First-principles data

Calculations on the gas-phase ion-pair formation e⁻ + Pd(NH2)(acac) → Pd(NH2)⁺ + acac⁻ + e⁻ (acac: acetylacetonato) with r2SCAN-D4//ωB97X-D3(BJ) (remark: not checked against measurements) yield a thermochemical threshold energy at 0 K of 8.30 eV. With rev-vdW-DF2, we obtain for the transition state for diffusion of F into the Si-terminated C49-TiSi2(021) surface (axes a < c < b, the most weakly bound atom of an adsorbed layer of 9.8 F atoms/nm² (8 per cell), with the others left on the surface, between its most stable site up to 2.37 Å deep and that 2.37 to 4.73 Å deep) (remark: the real surface would probably be partly covered by its own adatoms; the saddle leads to a state with a displaced host atom) a largest displacement of a host atom (in the cell, from all its F atoms together) of 2.67 Å and a strain energy of the host lattice (in the cell, from all its F atoms together) of 4.57 eV. Calculations on Ir on Ti's site in rutile TiO2 (P42/mnm) (charge +3, spin 1, about D2h symmetry, nucleus: Ti with 6 O at 1.91 to 2.09 Å, 3.65 Å from the atom with the most spin, mean of 4 alike) with r2SCAN on HSE06 geometries (remark: not checked against measurements; the ground state is unsure) yield a quadrupole coupling eQVzz/h of ⁴⁷Ti of -22.1 MHz. Calculations on an O–H defect pair (Oᵢ–Hᵢ) in ferroelectric orthorhombic HfO₂ (C1-symmetric defect with net charge -3) with PBEsol at r2SCAN's lattice yield a bond length H-Hf (the shortest at the defect, 96-site cell, one k-point) of 1.925 Å and a mean distance from O to 3 Hf neighbours (for the defect's O, 96-site cell, one k-point) of 2.067 Å. Calculations on AlH3(N(CH3)3) adsorbed on Mo(110) precovered with 8.0 Cl per nm² (1.12 nm² cell) with rev-vdW-DF2 (remark: this method missed its lab check on clean surfaces; the layer rearranges into a higher form than its reference, and a lower one may exist; it may split as it lands; an adsorbed state may be short-lived) yield a change in adsorption energy from the clean surface (positive if weaker) of 1.76 eV. Calculations on B on Al's site next to Ca on Al's site in wurtzite AlN (P63mc) (charge -1, Cs symmetry, local vibrational mode: the 2nd highest of 3) with PBEsol at r2SCAN's lattice (remark: may lie within the host's longitudinal optical band) yield a harmonic wavenumber of 905 cm-1. Calculations on the reaction O-Si(OEt)3* + NH2 → O-Si(OEt)2(OCHMe)* + NH3 (hydrogen abstraction by a radical; following O-H* + Si(OEt)4 → O-Si(OEt)3* + EtOH; the grafted Si is bonded to one O of the surface) on α-cristobalite SiO₂(101) at a hydroxyl coverage of 4.9 nm⁻² (one OH per silanol Si) (1.63 nm² supercell) with HSE06-D3(BJ)//r2SCAN+rVV10 (remark: not checked against measurements) yield a reaction energy (from the separated reactants to the separated products) of -0.50 eV, a reaction energy (from the separated reactants to the adsorbed products, before desorption) of -0.76 eV and a desorption energy of the gaseous product of 0.26 eV. With LAK on r2SCAN geometries, we obtain for a Ga atom (bonded to 5 O at 1.84 to 2.07 Å) in a-Ga-Zn-O (cation ratio Ga:Zn = 2:1) (quenched sample no. 8, free of defects) (remark: such values missed their lab check; a learned potential made the glass) a quadrupole coupling C_Q of ⁷¹Ga of -8.1 MHz. With r2SCAN+rVV10, we obtain for the etch step (*Si)(*SiH)SiBr2 + Br(g) → (*SiH)SiBr3 + *Si• (Br• breaking the Si-Si back bond; once the site has reacted with 1 HBr) on Si(110) terminated with one H per outermost Si atom (1.25 nm² surface cell) a length of the new Si-Br bond in the product of 2.23 Å. With HSE06 + a hydrogenic model with r2SCAN's band mass, we obtain for the Si interstitial in romarchite (SnO) (remark: an unsure finite-size correction; a lower state may be missing; this method missed its lab check) a transition level above valence band (+2/+1) of 0.29 eV, a transition level below conduction band (+2/+1) of 0.04 eV, a transition level above valence band (+1/0) of 0.32 eV and a transition level below conduction band (+1/0) of 0.01 eV. With LAK on r2SCAN geometries, we obtain for an O atom (bonded to 1 In, 1 Ga and 2 Zn at 1.84 to 2.19 Å) in a-InGaZnO (In:Ga:Zn = 2:3:1) (quenched sample no. 7, free of defects) (remark: such values missed their lab check; a learned potential made the glass) a quadrupole coupling C_Q of ¹⁷O of -4.70 MHz. Calculations on Pt at the Zr position in m-ZrO₂ (charge -3, spin 1/2, about C1 symmetry, nucleus: Zr with 7 O at 2.08 to 2.31 Å and 1 Pt at 2.79 Å, 2.79 Å from the atom with the most spin) with DD-PBE0 on HSE06 geometries (remark: hardly checked against measurements for such a metal; this charge is never the stable one; the isotropic part is numerically unsure by about 3 MHz; the isotropic part lacks core polarization) yield an isotropic ⁹¹Zr hyperfine coupling a of 1.77 MHz. Calculations on a C atom (bonded to 3 H and Al, and to Ta of the surface) of intact adsorbed AlMe2Cl on bare cubic TaN(100), distorted (coverage 0.65 per nm²) with RPBE ΔSCF on r2SCAN+rVV10 geometries (remark: its lab check passed, but had no case like this; the thin slab distorts; the surface is metastable, as it has a lower form; the slab is probably too thin, so it may be 0.4 eV off) yield a core-level C 1s binding energy (from the Fermi level, calibrated to one measured line) of 284.63 eV. With TASK on r2SCAN geometries, we obtain for aluminum-doped diamond (Fd-3m, 1.56% of C sites substituted, 2.8×10²¹ cm⁻³) (neutral dopants on a regular lattice, r2SCAN cell of the dopant-free crystal, SOC off) (remark: not checked against measurements; its carriers are neither clearly free nor bound; the valence band edge is ill-defined) a shift on doping of the lowest level into which the valence band edge splits of -1.209 eV, a spectral weight of the lowest level into which the valence band edge splits of 25 %, a shift on doping of the second-lowest level into which the valence band edge splits of 0.557 eV and a spectral weight of the second-lowest level into which the valence band edge splits of 72 %. Calculations on a F–Mn defect pair (Fᵢ–Mn_Ga) in wurtzite GaN (P6₃mc) (charge -1, spin 2, about Cs symmetry, nucleus: Mn with 1 F at 1.82 Å and 4 N at 1.95 to 2.08 Å, part of the defect and with the most spin) with PBEsol on HSE06 geometries (remark: transition-metal guests' couplings missed their lab check; the orbital term is left out, and may be large) yield an isotropic ⁵⁵Mn hyperfine coupling a of -88.3 MHz and an axial ⁵⁵Mn hyperfine coupling b (A∥ = a + 2b) of -28.4 MHz. Calculations on the aqueous oxidation of the Si-Si bond of SiF3-SiH3 (a cluster model of silicon) by H2O2 with HF (3 further explicit waters, etchant at 1 mol/L, its parts already together, multistep oxidation) with ωB97M-V/SMD//B3LYP-D4 (remark: this method missed its lab check; the change with temperature is unreliable) yield a Gibbs energy barrier at 80 °C (largest rise from the reactants or any minimum reached first) of 75.5 kJ/mol and a log10 of the Eyring rate per bond in s⁻¹ (80 °C, 1 mol/L of preassociated etchant) of 1.7. Calculations on the reaction CH3C(CH2)NH2* → CH2C(CH2)NH2* + H* on Al/Cu-terminated η2-CuAl(001) (axes b < c < a) with rev-vdW-DF2 yield a C-H distance in the transition state (breaking bond) of 1.55 Å, a magnitude of the transition state's imaginary frequency (rigid slab) of 982 cm-1, a net Bader charge on the adsorbate in the transition state of -0.83 e and a zero-point correction to the forward barrier of -0.16 eV. With DD-r2SCAN, we obtain for Pt at the Mg position in periclase (MgO) (M_tot = 0 μ_B at q = +2, M_tot = 1 μ_B at q = +1) (remark: such values missed their lab check) a relaxation energy (charge +2, from the geometry of charge +1) of 1.85 eV, a Huang Rhys factor (charge +2, from the geometry of charge +1) of 25, an effective phonon energy (charge +2, along the +2/+1 configuration coordinate) of 72 meV, a relaxation energy (charge +1, from the geometry of charge +2) of 1.94 eV, a Huang Rhys factor (charge +1, from the geometry of charge +2) of 28 and an effective phonon energy (charge +1, along the +2/+1 configuration coordinate) of 66 meV. Calculations on Ni solute in Mo₃Si (Pm3̄n) (rich limits from the elemental reference phases or the onset of spontaneous vacancy formation, neglecting secondary compound phases) with PBEsol on r2SCAN geometries (remark: not checked against measurements) yield an equilibrium activation energy of diffusion as an interstitial, from its most stable site (Mo-rich) of 5.40 eV and an equilibrium activation energy of diffusion as an interstitial, from its most stable site (Si-rich) of 4.42 eV. With DD-RSH-CAM, we obtain for interstitial Li in B4C (Cm) (remark: this charge state isn't settled) a distance from the Li atom to its nearest neighbour, B (charge -1) of 1.92 Å. With LDA, we obtain for the P21/c polymorph of ZrO₂ with an overall cation-site Al occupancy of 12.5%, a compensating O-site vacancy fraction of 3.12% and the dopants ordered to fill contiguous cation planes one at a time, perpendicular to the polar polymorph's c axis (Zr₂₈Al₄O₆₂ cell at its equilibrium lattice parameters) (remark: not checked against measurements; the monoclinic phase is strongly distorted) a shortest edge of the pseudocubic cell of 5.065 Å, a middle edge of the pseudocubic cell of 5.095 Å and a longest edge of the pseudocubic cell of 5.267 Å. Calculations on a single Mg adatom at a close-packed step of Au(100) with transition-state theory on RPBE with r2SCAN+rVV10's prefactor (remark: the same calculation in r2SCAN+rVV10 missed its lab check on barriers; the prefactor is assumed, and may be tenfold off) yield a rate per path of descending the step by exchange (25 °C) of 4.8e+10 s⁻¹ and a rate per path of descending the step by exchange (100 °C) of 1.3e+11 s⁻¹. Calculations on Mn diffusion along the coincidence interface of Cu(111) with Ta-terminated WC-type TaN(0001) (matched at 4:3 surface cells, rotated by 30°, TaN strained by -0.6% and -0.6%) with PBEsol (remark: the same calculation in r2SCAN missed its lab check; an idealized interface) yield a segregation energy from its most stable site in bulk Cu (negative if bound) of -0.17 eV. With HSE06 on r2SCAN+rVV10 geometries, we obtain for a bilayer of GaSe-type Ga2SSe (S-Ga-Ga-Se from the bottom) on H-MoTe2 in AbA CaaC stacking (stacking listed bottom to top, anions in uppercase, layers strained to a common in-plane lattice constant) (remark: not checked against measurements) a computed band gap of 1.33 eV. Calculations on Si on Hf's site next to interstitial H in HfSiO4 (I41/amd) (charge 0, spin 1/2, about C1 symmetry, nucleus: O with 1 H at 0.98 Å, 1 Si at 1.64 Å and 1 Hf at 2.28 Å, 2.87 Å from the atom with the most spin) with PBEsol on HSE06 geometries (remark: this charge is never the stable one) yield an isotropic ¹⁷O hyperfine coupling a of -38.2 MHz, an axial ¹⁷O hyperfine coupling b (A∥ = a + 2b) of -4.65 MHz, a quadrupole coupling eQVzz/h of ¹⁷O of -5.89 MHz and a net spin on the atom (in its Voronoi cell) of 0.026 electrons. Calculations on an O atom (neighbours Ga at 1.98 Å (which has 5 O), In at 2.19 Å (4 O), In at 2.26 Å (6 O), In at 2.30 Å (5 O); 2.63 Å from the defect) at an O vacancy holding one H (charge +1; as H on metal; the missing O was bonded to 3 In and 1 Ga; nearest metals In at 2.1 Å, In at 2.1 Å, Ga at 2.4 Å, In at 2.6 Å and In at 3.6 Å) in a-In-Ga-O (cation ratio In:Ga = 3:1) with HSE06 on r2SCAN geometries (remark: such values missed their lab check; a learned potential made the glass) yield a quadrupole coupling C_Q of ¹⁷O of -1.49 MHz and a field-gradient asymmetry η of 0.45. With PBEsol, we obtain for the band of the Si-C stretch of CH3 bonded to Si (one mode per cell) at the reacting site before the step Cl* + SiMe3* → SiMe3Cl (earlier: SiMe3Cl dissociates at its bond to Cl) on pristine Ru(0001) slab (cell area 1.0 nm²) (remark: such values missed their lab check in r2SCAN+rVV10) a harmonic wavenumber of 656 cm-1. Calculations on an In dangling bond (backed by two P and one O) with Si in place of the In near the interface of Al2O3 on In-terminated InP(001) (0.3 Å from interface 2 on the InP side, bottom cation-terminated InP(001) surface in contact with Al₂O₃) with HSE06 (remark: one site in one model; shallow levels aren't counted; the defect moves or rebonds away from this site) yield a stable charge with the Fermi level at the VBM of InP of 2 e and a stable charge with the Fermi level at the CBM of InP of 1 e. Calculations on a Zn atom (bonded to 4 O; to 5 O without the defect; 3.22 Å from the defect) at an O vacancy holding two H (charge 0; as two H on metals; the missing O was bonded to 4 Zn; nearest metals Zn at 1.6 Å, Zn at 2.1 Å, Zn at 2.1 Å, Zn at 2.7 Å and Zn at 3.5 Å) in a-Ga-Zn-O (cation ratio Ga:Zn = 1:5) with r2SCAN (remark: not checked against measurements; a learned potential made the glass; includes a lasting rearrangement of the glass; with the core hole its sign may differ) yield an initial-state Zn 1s binding-energy shift (relative to its element's mean in the defect-free film) of 0.15 eV and an initial-state Zn 1s binding-energy shift (relative to the same atom without the defect) of -0.03 eV. Calculations on the reaction 1/2 [Cu(Me-amd)]2(g) + 1/2 chd(g) → Cu(s) + HMe-amd(g) + 1/2 C6H6(g) (HMe-amd: N,N'-dimethylacetamidine, Me-amd: N,N'-dimethylacetamidinate, chd: 1,3-cyclohexadiene) with optB88-vdW//rev-vdW-DF2 (remark: this method missed its lab check, putting depositions too far uphill) yield an electronic reaction energy of -0.74 eV, a reaction free energy with each gas at 1 bar (200 °C) of -1.17 eV, a reaction free energy with each gas at 1 bar (300 °C) of -1.26 eV and a reaction free energy with each gas at 1 bar (400 °C) of -1.35 eV. With r2SCAN+rVV10, we obtain for the reaction Si-O + H2S → Si-SH + H-O of one molecule with one Si-O bond in amorphous silicon oxycarbide with 9% C and no H (modelled as Si42C10O64) (at one 1.67 Å bond picked for a low transition state and for a low product, with the attacked Si bonded to 4 O, and the leaving O to 2 Si at an angle of 133° to the bond, in the product) (remark: the glass is a bond-switching model) a distance from the attacked Si to the leaving O of 2.88 Å, a distance from the attacked Si to the molecule's S of 2.12 Å, a distance from the molecule's S to the transferred H of 3.21 Å and a distance from the leaving O to the transferred H of 0.97 Å. Calculations on the ligand transfer F* + TiBr4 → Br* + TiFBr3, which hands Br to a top La atom (originally bonded to 9 F) on (0001)-oriented LaF₃ surface (1.33 nm² surface cell) with ωB97M-V//r2SCAN+rVV10 (remark: not checked against measurements) yield an adsorption energy before reaction (negative if bound) of -1.35 eV.